DFT results

At the PBEsol on r2SCAN geometries level, amorphous Ni₅₀Ta₅₀ with one Ni atom replaced by B (mean of the per-site values) (remark: not checked against measurements; a learned potential made the glass; only 2 sites gave a value) shows a formation energy of the substitutional atom, bulk B and Ni references of 0.18 eV. According to PBEsol on r2SCAN geometries, amorphous Ta₃₉Al₁₄N₄₇ with one Ta atom replaced by Zr (mean of the per-site values) (remark: not checked against measurements; a learned potential made the glass) has a formation energy of the substitutional atom, bulk Zr and Ta references of -0.93 eV. At the r2SCAN level, Pt on Ru's site in amorphous Ru37Ta37N26 (mean over sites) (remark: not checked against measurements; a learned potential made the glass; only 2 sites gave a value) shows a formation energy of the substitutional atom, bulk Pt and Ru references of -0.39 eV. At the RPBE on rescaled rev-vdW-DF2 geometries level, Sn substituting for one Si atom 0.6 Å below the Si-terminated (10-11) surface of MoSi₂ in its hexagonal form (remark: the same calculation in rev-vdW-DF2 missed its lab check on pure metals) shows an impurity formation energy E_form for Sn in place of Si, relative to the elemental solids α-Sn and Si of -0.02 eV and an impurity segregation energy, E(this site) − E(same site type 4.5 Å deep) of -2.18 eV. At the rev-vdW-DF2 level, a single H-for-Cu substitution in the uppermost atomic plane of Cu(110) (H sitting off-center within the vacancy, E_f of the vacancy included) (remark: this method missed its lab check on pure metals; metastable, as the impurity lies lower away from the site) shows a ΔE_sub for H replacing Cu, gas-phase ½ H₂ and solid Cu references of 0.18 eV and an impurity segregation energy, E(this site) − E(same site type 3.7 Å deep) of -1.13 eV. According to BEEF-vdW on rescaled rev-vdW-DF2 geometries, one Rh atom filling a single Si vacancy 2.5 Å beneath the Ni/Si-terminated (111) facet of NiSi (indices refer to a cell with b < a < c) (remark: the same calculation in rev-vdW-DF2 missed its lab check on pure metals) has a formation energy of substitutional Rh on the Si site (referenced to the elemental solids) of 1.09 eV and an impurity segregation energy, E(this site) − E(same site type 4.9 Å deep) of -0.35 eV. At the RPBE on rescaled rev-vdW-DF2 geometries level, one Pd atom filling a single Co vacancy 0.2 Å beneath the Al/Co-terminated (110) facet of CoAl (remark: the same calculation in rev-vdW-DF2 missed its lab check on pure metals) shows a substitution energy of Pd for Co relative to solid Pd and ferromagnetic bulk Co of -1.17 eV and an impurity segregation energy, E(this site) − E(same site type 4.1 Å deep) of -0.99 eV. According to RPBE on rescaled rev-vdW-DF2 geometries, the ZrSi₂(021) slab with one S atom substituted at the Zr site 4.3 Å below its Si-terminated surface (axis convention c < a < b, S does not stay on the substitutional site) (remark: the same calculation in rev-vdW-DF2 missed its lab check on pure metals) has a substitution energy of S for Zr (S referenced to gas-phase H₂S minus H₂, Zr to solid Zr) of 4.71 eV and an impurity segregation energy, E(this site) − E(same site type 4.6 Å deep) of 0.35 eV. According to rev-vdW-DF2, Sb substituting for one Ti atom 2.8 Å beneath the Si/Ti-terminated (131) surface of C54 TiSi₂ (cell edges a₀ < b₀ < c₀, Sb sits off the site in the optimized structure) (remark: this method missed its lab check on pure metals; a host atom moved far off its site) has a reaction energy of Sb-for-Ti substitution by SbH₃ gas, with 3/2 H₂(g) and solid Ti as by-products of 2.98 eV and an impurity segregation energy, E(this site) − E(same site type 4.6 Å deep) of -0.10 eV. At the r2SCAN+rVV10 on rescaled rev-vdW-DF2 geometries level, Sc in place of one Al atom in the top plane of the Al-terminated NiAl(100) surface (remark: the same calculation in rev-vdW-DF2 missed its lab check on pure metals; the clean slab may be magnetic) shows a formation energy of substitutional Sc on the Al site (referenced to the elemental solids) of -0.80 eV. At the BEEF-vdW on rescaled rev-vdW-DF2 geometries level, Ti substituting for one Ru atom at a depth of 4.4 Å in Ru(10-11) (remark: the same calculation in rev-vdW-DF2 missed its lab check on pure metals) shows a formation energy of substitutional Ti on the Ru site (referenced to the elemental solids) of -1.10 eV. According to r2SCAN+rVV10 on rescaled rev-vdW-DF2 geometries, one Pt atom filling a single Ti vacancy 0.2 Å beneath the Si/Ti-terminated (0001) facet of Ti₅Si₃ (remark: the same calculation in rev-vdW-DF2 missed its lab check on pure metals; the slab may have a lower magnetic state) has a formation energy of substitutional Pt on the Ti site (referenced to the elemental solids) of -0.96 eV and an impurity segregation energy, E(this site) − E(same site type 5.1 Å deep) of -1.40 eV. According to RPBE on r2SCAN geometries, amorphous Ta₅₀N₃₂O₁₈ with one Ta atom replaced by Li (mean of the per-site values) (remark: not checked against measurements; a learned potential made the glass) has a formation energy of the substitutional atom, bulk Li and Ta references of -0.41 eV. At the RPBE on r2SCAN geometries level, amorphous W₃₉Si₂₃N₃₈ with one W atom replaced by Li (mean of the per-site values) (remark: not checked against measurements; a learned potential made the glass) shows a formation energy of the substitutional atom, bulk Li and W references of -0.64 eV. According to PBEsol on r2SCAN geometries, Zn on Zr's site in amorphous Ni50Zr50 (mean over sites) (remark: not checked against measurements; a learned potential made the glass; only 2 sites gave a value) has a formation energy of the substitutional atom, bulk Zn and Zr references of 0.02 eV. At the rev-vdW-DF2 level, Zr substituting for one Al atom in the top layer of Al/Ru-terminated RuAl(110) (remark: this method missed its lab check on pure metals) shows a formation energy of substitutional Zr on the Al site (referenced to the elemental solids) of -0.51 eV and an impurity segregation energy, E(this site) − E(same site type 4.2 Å deep) of -0.41 eV.